According to LDA, Zr₃As [P6₃/mmc] has a near-Fermi-level density of states (DOS, window half-width ≈ 0.2 eV) of 1.095 states/eV per atom.